Calculated properties

Crystal, Symmetry, Functional, Result
SeI2Br6, C2/c, r²SCAN+rVV10, "Se 4p electron count per atom (filled states) 3.4; I 5p electron count per atom (filled states) 4.8; iodine 5p band centre (filled states only, valence band top at zero) -1.97 eV; Br 4p electron count per atom (filled states) 5.2; bromine 4p band centre (filled states only, valence band top at zero) -2.03 eV"
NaSrTlSn, F-43m, r2SCAN meta-GGA, distance to the convex hull 52 meV atom⁻¹; cohesive energy per atom 2.48 eV/atom; mass density 5.94 g/cc; DFT+SOC formation energy -0.439 eV/atom
CuDy2Ge4O12, P-1, r²SCAN+U, shortest Ge–O bond length 1.73 Å; shortest Cu–O bond length 1.96 Å; shortest Dy–O bond length 2.25 Å
InBi2Te4, R-3m, r²SCAN+rVV10, mean atoms-in-molecules (AIM) charge on Bi 0.73 e; mean atoms-in-molecules (AIM) charge on In 0.72 e; mean atoms-in-molecules (AIM) charge on Te -0.55 e
MnLi3AsO6, C2, r²SCAN+U shifted to the HSE06 gap, refractive index extrapolated to infinite wavelength 2.01; electronic dielectric constant 4.04; refractive index n (λ = 589 nm) 2.07; Δn (long-wavelength limit) 0.175; optical anisotropy Δn (589 nm) 0.203; Abbe number Vd 22
Rh2HfY2, P4/mbm, r2SCAN meta-GGA, Re(ε) at 633 nm 3.0; imaginary part of the dielectric function at 633 nm 18
ZnNiCr4S8, F-43m, r2SCAN meta-GGA, magnitude of e²qQ/h at the Ni site 26.0 MHz; maximum nickel nuclear quadrupole resonance (NQR) frequency 13.0 MHz; Vzz at the Cr nucleus -0.96 ×10²¹ V/m²; quadrupole asymmetry parameter for chromium 0.00; magnitude of e²qQ/h at the Cr site 3.48 MHz; maximum chromium nuclear quadrupole resonance (NQR) frequency 1.74 MHz
ZnRhNiBa, R3m, r2SCAN meta-GGA, L* 75; color coordinate a* 1; b* value -2; C* (CIELAB color) 2
Ti3P, I-4, r2SCAN meta-GGA, stiffness matrix element C11 273 GPa; stiffness matrix element C12 105 GPa; stiffness matrix element C13 80.9 GPa; stiffness matrix element C33 296 GPa; stiffness matrix element C44 87.0 GPa; stiffness matrix element C66 91.9 GPa
ZrRb2Te3, P21/c, r²SCAN+rVV10, electron band mass 0.59 m0
IrCs2OCl5, Cmcm, r²SCAN+rVV10, pressure derivative of the band gap -31.5 meV/GPa; calculated V(dE_g/dV) 0.60 eV; calculated volume deformation potential of the minimum direct band gap 0.60 eV; d ln M/d ln V 0.07; hydrostatic bulk modulus 19.0 GPa
CaV2B6, Immm, r2SCAN meta-GGA, ΔEf -0.62 eV/atom
RbTlTeCl6, P-31c, r²SCAN+rVV10, "Rb 4p electron count per atom (filled states) 6.0; rubidium 4p band centre (filled states only, valence band top at zero) -9.61 eV; Tl 6s electron count per atom (filled states) 2.0; thallium 6s band centre (filled states only, valence band top at zero) -3.58 eV; Tl 6p electron count per atom (filled states) 0.7; Te 5s electron count per atom (filled states) 2.0"
IrRb2Br5Cl, I4mm, r²SCAN+rVV10, magnetic moment per atom 0.11 Bohr magnetons per atom
YKCl4, P2/c, r²SCAN+rVV10 shifted to the HSE06 gap, refractive index at 589 nm at 19° to the c axis 1.67; refractive index at 589 nm for light polarized along b 1.70; refractive index at 589 nm for light polarized at 28° to a 1.72
BaCa2Mg2Sn2, R-3m, r2SCAN meta-GGA, maximum ρλ over the transport axes 78.6 ×10⁻¹⁶ Ω m²